Computed values

Q: What does DFT-r2SCAN give for Sc2ZnAl3 [R-3m] (remark: metallic, and in good metals electrons carry most of the heat)?
A: The κ_e (Wiedemann–Franz, 300 K) is 39 W/m-K, the bulk/shear modulus ratio is 1.28, the compressional wave velocity is 7.17 km s⁻¹, the shear sound velocity is 4.44 km s⁻¹, the average acoustic velocity is 4.90 km s⁻¹, the θ_Debye is 561 K and the minimal lattice thermal conductivity (k_min) is 1.3 W/m-K.

Task: estimate the DFT-r2SCAN result for Y2Cu2In [P4/mbm] (remark: metallic, and in good metals electrons carry most of the heat).
Answer: κ_e (Wiedemann–Franz, 300 K) 17 W/m-K, bulk/shear modulus ratio 2.35, compressional wave velocity 4.28 km s⁻¹, shear sound velocity 2.23 km s⁻¹, average acoustic velocity 2.50 km s⁻¹, θ_Debye 269 K and minimal lattice thermal conductivity (k_min) 0.64 W/m-K

Task: estimate the DFT-r2SCAN result for Mg3RhAu2In3 [P-62m] (remark: metallic, and in good metals electrons carry most of the heat).
Answer: κ_e (Wiedemann–Franz, 300 K) 51 W/m-K, bulk/shear modulus ratio 2.80, compressional wave velocity 3.75 km s⁻¹, shear sound velocity 1.84 km s⁻¹, average acoustic velocity 2.07 km s⁻¹, θ_Debye 230 K and minimal lattice thermal conductivity (k_min) 0.57 W/m-K

Q: What does DFT-r2SCAN give for Hf2GaN [P63/mmc] (remark: metallic, and in good metals electrons carry most of the heat)?
A: The κ_e (Wiedemann–Franz, 300 K) is 33 W/m-K, the bulk/shear modulus ratio is 1.54, the compressional wave velocity is 5.19 km s⁻¹, the shear sound velocity is 3.06 km s⁻¹, the average acoustic velocity is 3.40 km s⁻¹, the θ_Debye is 407 K and the minimal lattice thermal conductivity (k_min) is 1.0 W/m-K.

Q: What does DFT-r2SCAN give for SrPt3Ga2 [P6/mmm] (remark: metallic, and in good metals electrons carry most of the heat)?
A: The κ_e (Wiedemann–Franz, 300 K) is 70 W/m-K, the bulk/shear modulus ratio is 2.03, the compressional wave velocity is 4.37 km s⁻¹, the shear sound velocity is 2.38 km s⁻¹, the average acoustic velocity is 2.66 km s⁻¹, the θ_Debye is 300 K and the minimal lattice thermal conductivity (k_min) is 0.73 W/m-K.

Q: What does DFT-r2SCAN give for Ti3B4 [Immm] (remark: metallic, and in good metals electrons carry most of the heat)?
A: The κ_e (Wiedemann–Franz, 300 K) is 56 W/m-K, the bulk/shear modulus ratio is 1.03, the compressional wave velocity is 10.8 km s⁻¹, the shear sound velocity is 7.03 km s⁻¹, the average acoustic velocity is 7.71 km s⁻¹, the θ_Debye is 1077 K and the minimal lattice thermal conductivity (k_min) is 3.0 W/m-K.

Q: What does DFT-r2SCAN give for ErPdIn [P-62m] (remark: metallic, and in good metals electrons carry most of the heat)?
A: The κ_e (Wiedemann–Franz, 300 K) is 15 W/m-K, the bulk/shear modulus ratio is 3.09, the compressional wave velocity is 3.75 km s⁻¹, the shear sound velocity is 1.78 km s⁻¹, the average acoustic velocity is 2.00 km s⁻¹, the θ_Debye is 216 K and the minimal lattice thermal conductivity (k_min) is 0.53 W/m-K.

Task: estimate the DFT-r2SCAN result for Y4Ru3In [P4/mmm] (remark: metallic, and in good metals electrons carry most of the heat).
Answer: κ_e (Wiedemann–Franz, 300 K) 49 W/m-K, bulk/shear modulus ratio 2.43, compressional wave velocity 4.57 km s⁻¹, shear sound velocity 2.36 km s⁻¹, average acoustic velocity 2.64 km s⁻¹, θ_Debye 284 K and minimal lattice thermal conductivity (k_min) 0.67 W/m-K

Q: What does DFT-r2SCAN give for Hf3InN [Cmcm] (remark: metallic, and in good metals electrons carry most of the heat)?
A: The κ_e (Wiedemann–Franz, 300 K) is 24 W/m-K, the bulk/shear modulus ratio is 1.77, the compressional wave velocity is 4.59 km s⁻¹, the shear sound velocity is 2.60 km s⁻¹, the average acoustic velocity is 2.89 km s⁻¹, the θ_Debye is 331 K and the minimal lattice thermal conductivity (k_min) is 0.80 W/m-K.

Task: estimate the DFT-r2SCAN result for LaCu2Ga3 [P6/mmm] (remark: metallic, and in good metals electrons carry most of the heat).
Answer: κ_e (Wiedemann–Franz, 300 K) 46 W/m-K, bulk/shear modulus ratio 1.83, compressional wave velocity 4.69 km s⁻¹, shear sound velocity 2.63 km s⁻¹, average acoustic velocity 2.93 km s⁻¹, θ_Debye 337 K and minimal lattice thermal conductivity (k_min) 0.83 W/m-K

Task: estimate the DFT-r2SCAN result for YRhAu2 [I4/mmm] (remark: metallic, and in good metals electrons carry most of the heat).
Answer: electronic thermal conductivity at 300 K from the Wiedemann–Franz law (PBEsol) 53 W/m-K, bulk/shear modulus ratio 2.71, compressional wave velocity 3.96 km s⁻¹, shear sound velocity 1.97 km s⁻¹, average acoustic velocity 2.21 km s⁻¹, θ_Debye 250 K and minimal lattice thermal conductivity (k_min) 0.64 W/m-K

Q: What does DFT-r2SCAN give for Mg4NiRh [I422] (remark: metallic, and in good metals electrons carry most of the heat)?
A: The κ_e (Wiedemann–Franz, 300 K) is 94 W/m-K, the bulk/shear modulus ratio is 2.16, the compressional wave velocity is 5.22 km s⁻¹, the shear sound velocity is 2.79 km s⁻¹, the average acoustic velocity is 3.12 km s⁻¹, the θ_Debye is 357 K and the minimal lattice thermal conductivity (k_min) is 0.89 W/m-K.